Within BEEF-vdW on rev-vdW-DF2 geometries, an ordered monolayer of the alkyne C12H5F17 (R-C≡CH → RCC* + ½ H2, R = 1H,1H,2H,2H-perfluorodecyl) on bare Cu(100) (2.25 molecules per nm², 1 per cell) (remark: this kind of calculation missed its lab check; such changes were mostly too negative) is found to have a change in work function on coating of -0.19 eV.
Within ωB97X-V, the product complex for the gas-phase ligand-exchange reaction Co(CH2CHCH2)(CO)3 + SiCl4 → CoCl(CO)3 + SiCl3CH2CHCH2 (spin singlet) is found to have a Co-C distance (bond that the reaction breaks) of 2.11 Å, a Co-C Mayer bond order (bond that the reaction breaks) of 1.09, a Si-Cl distance (bond that the reaction breaks) of 4.89 Å, a Si-Cl Mayer bond order (bond that the reaction breaks) of 0.00, a Co-Cl distance (bond that the reaction forms) of 2.26 Å and a Co-Cl Mayer bond order (bond that the reaction forms) of 0.88.